Calculated properties

HSE06 (relaxed in HSE06) predicts that hydrogen interstitial (H_i) in a-In-Ga-Zn-O with In:Ga:Zn = 3:2:1 (N = 174 atoms, sample 8) (remark: a learned potential made the glass; not checked against measurements; the RPA puts such levels lower in energy) has a position of the (+1/-1) defect level below the bottom of the conduction band (energetically most favourable site for each charge, hydride centres only at -1) of -0.66 eV and an energy of the conduction band minimum relative to the (+1/-1) transition level, between each charge state's most favourable site of -0.46 eV.
DD-PBE0 predicts that an O vacancy in amorphous In-Zn oxide (In:Zn = 1:3) (153-atom sample no. 3) (remark: a learned potential made the glass; not checked against measurements) has an energy of the conduction band minimum relative to the (+2/0) transition level, between each charge state's most favourable site of -0.17 eV.
DD-PBE0 predicts that a +2 charged peroxide defect (self-trapped holes) in amorphous InGaZnO4 (on atoms within a few Å of an O site at the top of the valence band, originally bonded to Zn at 1.97 Å, Ga at 1.99 Å, In at 2.13 Å, Zn at 2.16 Å) (remark: a learned potential made the glass; not checked against measurements, and a related check on crystals missed; one site in one model) has a charge-state transition level (2+/0) under the CBM of 2.00 eV and a charge-state transition level (2+/0) referenced to the VBM of 1.53 eV.
HSE06 predicts that the molecular O2 interstitial defect in amorphous InGaO (In/Ga = 1/2) (adjacent to a void, where the 0 charge state is a spin-triplet O2 molecule with one O coordinated to In at 2.48 Å and the other to no cation) (remark: a learned potential made the glass; not checked against measurements, and a related check on crystals missed; one site in one model) has a charge-state transition level (0/2-) under the CBM of 0.79 eV, a charge-state transition level (0/-) under the CBM of 0.83 eV and a charge-state transition level (-/2-) under the CBM of 0.75 eV.